Simulation summary

crystal	system	method	remark	result
fluorinated (-111) facet of m-HfO<sub>2</sub> carrying 18.3 F per nm²	one impact of a neutral 25 eV Xe atom, incident along the normal, on a line that passes 1.14 Å from F 1.0 Å above the top and 1.30 Å from Hf 0.5 Å below the top, slab at 0 K, depths below the host's highest atom, negative above it	r²SCAN molecular dynamics	the total energy wasn't well conserved; one trajectory, not a mean	kinetic energy carried by the projectile 66.1 fs into the trajectory 6.04 eV; kinetic energy carried by the projectile 90.1 fs into the trajectory 2.87 eV; kinetic energy carried by the projectile 165.1 fs into the trajectory 2.70 eV; kinetic energy carried by the projectile 222.1 fs into the trajectory 3.80 eV; kinetic energy carried by the projectile 249.1 fs into the trajectory 4.02 eV; kinetic energy carried by the projectile 303.1 fs into the trajectory 4.08 eV
uncovered Cu(111) substrate	one impact of a neutral 50 eV Ar atom, incident at 55° from the normal, on a line that passes 1.26 Å from Cu at the top and 0.38 Å from Cu at the top, slab at 0 K, depths below the host's highest atom, negative above it	r²SCAN molecular dynamics	one trajectory, not a mean	kinetic energy carried by the projectile 26.1 fs into the trajectory 44.40 eV; kinetic energy carried by the projectile 30.7 fs into the trajectory 38.39 eV; kinetic energy carried by the projectile 41.4 fs into the trajectory 29.51 eV; kinetic energy carried by the projectile 56.2 fs into the trajectory 33.22 eV; kinetic energy carried by the projectile 71.5 fs into the trajectory 33.69 eV; kinetic energy carried by the projectile 86.8 fs into the trajectory 33.72 eV
initially bare TiN(100), after adding 8.4 O per nm²	one impact of a neutral 25 eV Ar atom, incident along the normal, aimed at a point 0.1 Å from the highest Ti atom, on a line that passes 0.10 Å from Ti at the top and 1.90 Å from O 0.2 Å above the top, slab at 0 K, depths below the host's highest atom, negative above it	r²SCAN molecular dynamics	one trajectory, not a mean	kinetic energy carried by the projectile 1.2 fs into the trajectory 25.02 eV; kinetic energy carried by the projectile 7.1 fs into the trajectory 25.02 eV; kinetic energy carried by the projectile 13 fs into the trajectory 25.02 eV; kinetic energy carried by the projectile 18.9 fs into the trajectory 24.40 eV; kinetic energy carried by the projectile 24.9 fs into the trajectory 17.21 eV; kinetic energy carried by the projectile 28.7 fs into the trajectory 5.54 eV
α-cristobalite SiO2(101) with 4.9 F per nm²	one impact of a neutral 50 eV Ar atom, incident along the normal, on a line that passes 0.67 Å from F 0.9 Å above the top and 1.21 Å from Si 0.6 Å below the top, slab at 0 K, depths below the host's highest atom, negative above it	r²SCAN molecular dynamics	one trajectory, not a mean	kinetic energy carried by the projectile 26.6 fs into the trajectory 19.08 eV; kinetic energy carried by the projectile 33.4 fs into the trajectory 15.89 eV; kinetic energy carried by the projectile 66.1 fs into the trajectory 1.40 eV; kinetic energy carried by the projectile 112.8 fs into the trajectory 2.19 eV; kinetic energy carried by the projectile 132.6 fs into the trajectory 2.70 eV; kinetic energy carried by the projectile 169.2 fs into the trajectory 2.76 eV